DFT results

rev-vdW-DF2 run on H adatom overlayer on Ru(0001), surface cell area 1.02 nm² finished: eΦ at an adsorbate coverage of 15.7 per nm² = 5.20 eV, average QTAIM (Bader) charge per adsorbate at 15.7 nm⁻² = -0.23 e, eΦ at an adsorbate coverage of 17.7 per nm² = 5.10 eV, average QTAIM (Bader) charge per adsorbate at 17.7 nm⁻² = -0.19 e, eΦ at an adsorbate coverage of 21.6 per nm² = 4.93 eV, average QTAIM (Bader) charge per adsorbate at 21.6 nm⁻² = -0.15 e
r2SCAN+rVV10 run on one Na atom on free-standing graphene with a divacancy whose 4 rim atoms are replaced by O, where it lands, in a periodic sheet of 70 atoms finished: Φ (atom side) = 3.08 eV
RPBE on rescaled r2SCAN geometries run on PtAl (space group #198), unsupported (100) film with a thickness of 2.93 nm, made, 24 atomic layers, both surfaces Al/Pt-terminated and cleaved 0.92 Å above the next Al/Pt layer (remark: this method missed its lab check on elements' work functions) finished: Φ = 4.39 eV
r2SCAN+rVV10 run on epitaxial Ni strained to the in-plane lattice of Pd(100), 3-layer film (remark: the program warned about an electronic state; the slab's magnetism may be an artefact) finished: electron work function = 4.65 eV, d_min(first layer–Pd_sub) = 2.57 Å, Bader atomic charge averaged over the first layer = 0.15 e, surface-layer spin moment per atom, magnitude, from Hirshfeld analysis = 0.84 μB, surface-layer d-band centre with respect to the Fermi level = -1.50 eV